{"formula": "SrMn4O8", "sg": "P21/c", "xc": "HSE06", "volume [Å³/atom]": 11.7}
{"formula": "cubic VCoSb", "sg": "F4̄3m, #216", "xc": "the relaxation of a second structure type (r2SCAN)", "calculated functional's gap in the ZrBeSi-type form [eV]": 0.00}